First-principles data

- Sc5TiAu6 (space group Immm, No. 71): r2SCAN plasma frequency 4.49 eV, rms Fermi velocity 4.61 ×10⁵ m/s, resistivity times mean free path 12.3 ×10⁻¹⁶ Ω m², lowest plasma frequency 4.31 eV, highest plasma frequency 4.67 eV, resistivity times mean free path along best axis 11.4 ×10⁻¹⁶ Ω m²
- Y3Pd12Cu (space group P4/mmm): r2SCAN volume 16.4 Å³ per atom